Computed values

With DFT-HSE06, we obtain for YBiO<sub>4</sub> [P2/c] a theoretical minimum direct energy gap of 2.224 eV and an orientationally averaged effective hole mass (harmonic average) of 2.445 m_0. Calculations on Sc<sub>3</sub>Pd<sub>2</sub>Cu [P4/mmm] with DFT-r2SCAN yield a unit cell dimension a of 3.288 Å, a c-axis lattice parameter of 9.755 Å, a theoretical density of 6.476 g/cm³ and a mean nearest-neighbour (NN) spacing of 2.827 Å.